Calculated properties

Formula	Symmetry	Functional	Remark	Bulk/shear modulus ratio	Longitudinal speed of sound [km/s]	Sound velocity v_T (shear mode) [km/s]	Average sound velocity [km/s]	Characteristic Debye temperature Θ [K]	Minimum lattice thermal conductivity [W/m·K]
Fe4TiSi3	P4/mmm	r²SCAN	-	1.54	8.45	4.99	5.53	747	2.1
Mo12Ga2AlSi	Pmmm	r²SCAN	metallic, and in good metals electrons carry most of the heat	1.85	6.74	3.78	4.21	508	1.3
Mo3Ti4	Cm	r²SCAN	metallic, and in good metals electrons carry most of the heat	3.06	5.73	2.73	3.07	362	0.97
RhSc2Si3	P63/mmc	r²SCAN	metallic, and in good metals electrons carry most of the heat	1.70	6.95	3.99	4.43	515	1.3
ordered CdSn0.5Si0.5As2	I-42m	r2SCAN+rVV10	-	2.29	4.30	2.26	2.52	254	0.56
CuLuS2	Pnma	r²SCAN	-	2.11	4.53	2.44	2.72	300	0.72
C10H10Br2O2	Cc	r2SCAN+rVV10	-	2.58	2.95	1.49	1.68	226	0.68
CuCo3Sc2	R-3m	r²SCAN	metallic, and in good metals electrons carry most of the heat	2.43	5.55	2.86	3.20	395	1.1
Dy3NSe3	Pnma	r²SCAN	-	2.02	3.78	2.07	2.31	241	0.54